Computed values

We ran DFT-r2SCAN on CaF2 (Fm-3m) (remark: doubtful: it includes the strain energy of another functional's geometry) and found that its formation enthalpy is -4.24 eV/atom. Experiment gives it a formation enthalpy of -290 kcal/mol, or -4.19 eV/atom (298 K).